Simulation summary

formula & space group & case & method & cubic forces at classical thermal displacements percent of harmonic & four phonon percent of heat carrying phonons scattering & tunnelling percent of conductivity \\
\hline
sillimanite (Al₂SiO₅) & Pnma & temp. 600 K & r2SCAN & 17 & 13 & 14 \\
rhombohedral NiGeO₃ & R3̄ & temp. 300 K & r2SCAN+U & 13 & 3 & 2 \\
tetragonal MgMnGa₄Se₈ & P4̄ & temp. 300 K & r2SCAN+rVV10 & 18 & 8 & 2 \\
monoclinic Ni₂Te₃O₈ & C2/c & temp. 600 K & r2SCAN+U & 21 & 12 & 26 \\
cubic IrF₃ & Fd3̄m & temp. 300 K & r2SCAN & 17 & 25 & 15 \\
La4N2Te3 & C2/m & at 600 K & r2SCAN+rVV10 & 22 & 16 & 13 \\
orthorhombic Tl₂Ni₃Se₄ & Fmmm & temp. 300 K & r2SCAN & 23 & 29 & 17 \\
rhombohedral Lu₆UO₁₂ & R3̄ & temp. 600 K & r2SCAN & 19 & 22 & 24 \\